Within r²SCAN, tetragonal Sc4OsCd3 (space group #123) is found to have a density of states at the Fermi level with spin-orbit coupling of 0.67 per eV per atom.